Computed values

cobalt platinum silicide (CoPtSi₂) (space group P2₁), (0 0 1) face, slab thickness = 9.4 Å by MACE-MPA-0 (machine-learned potential) -> surface energy 1.25 J/m2
Na₄H₃F (1 1 0) surface (space group P4/mmm), slab thickness = 7.1 Å by PET-OMat-S (machine-learned potential) -> surface energy 0.21 J/m2
ordered ZnSe₀.₇₅S₀.₂₅ (space group P4̄3m) by PBEsol -> formation energy -0.70 eV/atom
ScGaN2 (space group Cm), neutral H interstitial, under +1% of biaxial strain in the (11-20) plane, 32-atom cell, from the pure elements by r2SCAN (remark: doubtful: it includes the strain energy of another functional's geometry) -> formation energy 1.47 eV
In3AlGaP5 (space group Cm) by GFN1-xTB (tight binding) -> bulk modulus 70 GPa
vanadium(IV) sulfide (VS₂) (space group P3̄m1), two-dimensional crystal, 4-layer by PBE+D3(BJ) -> density of states within about 0.2 eV of the Fermi level 0.694 states/eV per atom
6H-zinc monosulfide (101̄0) surface, slab thickness = 7.8 Å by PBE -> surface energy 0.72 J/m2
cadmium mercury zinc sulfide (CdHgZnS₃) (space group Imm2) by PBE+D3(BJ) -> electron effective mass 0.10 m_e
Li2NbBiO6 (space group R-3), (11-20) surface, 5.2 Å film by PBEsol -> ionization potential 6.76 eV
ordered Sr₀.₅Ca₀.₅HfO₂F₂ (space group Pm) by SevenNet-l3i5 (machine-learned potential) -> volume 13.0 Å³/atom
ordered AlSe₀.₈₇₅S₀.₁₂₅ (space group Cm), Si_Al (site 8 of 8), substituted fraction x = 1/16 by r2SCAN (remark: doubtful: the moment doesn't fit the electron count, so bands are partly filled on this k-mesh) -> calculated widest gap near the Fermi level 1.298 eV, calculated gap between filled and empty levels 0.000 eV
Ge7Si (space group P3m1), neutral Si-on-Ge antisite (site 5 of 7), 32-atom cell, Ge-rich by PBEsol (remark: doubtful: the reference from which the result counts may be unsound) -> formation energy -0.16 eV
SrSi2 (space group P4132), (001) surface, 4.9 Å film by PBEsol -> work function 3.40 eV
mixed-valence perovskite CsAuBr₃, Se_Br (5-fold site), substituted fraction x = 1/18 by r2SCAN -> lattice constant a 7.825 Å, lattice constant c 11.46 Å, mean distance from the doped site to its nearest neighbour 2.354 Å, change in volume per atom 0.402 %
hafnium tungsten molybdenum nitride (Hf₃W₃Mo₂N₈) (space group Pm) by r2SCAN -> formation energy -0.93 eV/atom
ilmenite-type lithium metaniobate, Na_Li, substituted fraction x = 1/8 by MACE-MPA-0 (machine-learned potential) -> substitution energy 0.32 eV